Calculated properties

| compound | symmetry | theory | result |
|---|---|---|---|
| Ca3Au2Sb2 (calcium gold antimonide) | C2/m, monoclinic | r2SCAN+rVV10 | bare intraband plasma frequency ħω_p 3.60 eV; minimum unscreened plasma energy over polarizations 1.73 eV; lowest bulk plasmon energy 11.80 eV; solar absorptance at zero transmittance 55 %; visible light transmittance of a 10 nm film 35 %; spectral extent of optical hyperbolicity 0.48 eV |
| Rb2PdSe2 (rubidium palladium selenide) | Immm, orthorhombic | r2SCAN+rVV10 shifted to the HSE06 gap | refractive index along the a axis at 589 nm 3.17; real part of the refractive index for E ∥ b at 589 nm 2.64; refractive index at 589 nm for light polarized along c 2.07 |